DFT results

At the PBE level, the (110) chalcopyrite silver indium selenide surface (No. 122) (10.9 Å thick layer) shows an E_vac − E_CBM of 4.7 eV.